| compound | symmetry | case | method | result |
|---|---|---|---|---|
| Ni5Ga6 | Immm | (001) surface, 11.9 Å film | GAM | density of states within about 0.2 eV of the Fermi energy 0.449 states/eV per atom |
| CuScGe | P-62m | (10-10) face, 5.6 Å thick film | r2SCAN | density of states within about 0.2 eV of the Fermi energy 0.394 states/eV per atom |
| rutile-type iridium dioxide | - | (101) face, 10.3 Å thick film | LDA | density of states within about 0.2 eV of the Fermi energy 0.567 states/eV per atom |
| In3Rh2Sc3 | P-62m | - | rMS-RPBEl | density of states within about 0.2 eV of the Fermi energy 0.648 states/eV per atom |
| GdLa2O3 | - | (10-10) film, about 9 Å thick (on the ordered crystal's own axes) | PBEsol | density of states within about 0.2 eV of the Fermi energy 0.454 states/eV per atom; DOS spin polarization near E_F -3.56 %; max. atomic spin moment m_s 6.749 Bohr magnetons |
| Zn6Pt3Sr2 | - | (10-10)-cut slab, ~13 Å thick, indexed on the ordered crystal's axes, outermost Pt replaced by Au | PBEsol | density of states within about 0.2 eV of the Fermi energy 0.428 states/eV per atom |
| Mg2Ni3As | P63/mmc | (10-10) surface, 12.9 Å film | HSE06 | density of states within about 0.2 eV of the Fermi energy 0.410 states/eV per atom |
| VTiN | P3m1 | - | EV93 | density of states within about 0.2 eV of the Fermi energy 0.403 states/eV per atom; mean Fermi velocity ⟨v_F⟩ 2.285 10⁵ m/s |
| PtIr2Ge4 | C2/m | (001) face, 11.3 Å thick film | PBEsol | density of states within about 0.2 eV of the Fermi energy 0.480 states/eV per atom |
| PtNb4Ta5 | - | (110)-cut slab, ~9 Å slab cut parallel to {110} of the cubic parent structure, with Zr occupying the outermost Nb sites | PBEsol | density of states within about 0.2 eV of the Fermi energy 1.275 states/eV per atom |
| CaSr2 | I4/mmm | - | HSE12 | density of states within about 0.2 eV of the Fermi energy 1.040 states/eV per atom |
| NiSr2O3Cl | P4/nmm | (100) face, 9.5 Å thick film | PBEsol | density of states within about 0.2 eV of the Fermi energy 0.267 states/eV per atom; DOS spin polarization near E_F 21.54 %; max. atomic spin moment m_s 0.769 Bohr magnetons |
| PtTe5 | P2/m | (100) surface, 10.2 Å film | HSE06 | density of states within about 0.2 eV of the Fermi energy 0.472 states/eV per atom |
| Al4CrHf | Pmma | (001) face, 19.7 Å thick film | HSE12 | density of states within about 0.2 eV of the Fermi energy 0.275 states/eV per atom; DOS spin polarization near E_F 12.56 %; max. atomic spin moment m_s 3.782 Bohr magnetons |
| Ga2Ba3 | C2/c | (110) face, 6.1 Å thick film | PBEsol | density of states within about 0.2 eV of the Fermi energy 0.977 states/eV per atom |
| Zn4AgNi | C2/m | (100) face, 4.3 Å thick film | HSE06 | density of states within about 0.2 eV of the Fermi energy 0.425 states/eV per atom |
| Sc2RuIn | P4/mmm | (110) surface, 9.2 Å film | r2SCAN | density of states within about 0.2 eV of the Fermi energy 0.720 states/eV per atom |
| Au4Pt5 | I4/mmm | (100) face, 8.5 Å thick film | r2SCAN | density of states within about 0.2 eV of the Fermi energy 1.097 states/eV per atom |
| Cu2La4O | I4/mmm | (100) face, 7.4 Å thick film | HSE06 | density of states within about 0.2 eV of the Fermi energy 0.834 states/eV per atom |
| ordered Ta0.8Nb0.2 | I4/m | (001) face, 9.8 Å thick film | PBEsol | density of states within about 0.2 eV of the Fermi energy 0.810 states/eV per atom |
| ReNaF6 | Fm-3m | (110) face, 8.9 Å thick film | PBEsol | density of states within about 0.2 eV of the Fermi energy 0.879 states/eV per atom; DOS spin polarization near E_F 100 %; max. atomic spin moment m_s 1.202 Bohr magnetons |
| NiBaGe | - | (001)-cut slab, ~8 Å thick, indexed on the ordered crystal's axes, outermost Ge replaced by Si | PBEsol | density of states within about 0.2 eV of the Fermi energy 0.840 states/eV per atom |
| AlY6Te2 | P-62m | (10-10) face, 21.3 Å thick film | LDA | density of states within about 0.2 eV of the Fermi energy 1.358 states/eV per atom |
| Heusler InCu2Mn | - | (110) face, 4.3 Å thick film | PBEsol | density of states within about 0.2 eV of the Fermi energy 0.619 states/eV per atom; DOS spin polarization near E_F -16.85 %; max. atomic spin moment m_s 3.819 Bohr magnetons |